Simulation summary

Compound & Case & Functional & Remark & Core-level Ga 2p binding-energy shift (relative to its element's mean in the defect-free film) [eV] \\
\hline
amorphous InGaZnO$_4$ (a-InGaZnO$_4$) & Ga atom (with a share of the trapped electrons; neighbours O at 1.86, 1.87 and 1.99 Å; nearest metal Zn at 2.34 Å; 3.66 Å from the defect) at interstitial H (charge -1; as a hydroxyl; nearest metals Zn at 2.4 Å, Zn at 2.5 Å, Zn at 2.6 Å, In at 2.6 Å and Ga at 2.8 Å) & HSE06 ΔSCF on r2SCAN geometries & not checked against measurements; a learned potential made the glass; it may ionize in a larger cell; metals trap two of the electrons, and in HSE06 such forms are almost never as stable as charge +1; without the cell's charged background, about 0.2 eV higher per unit of positive charge & -0.80 \\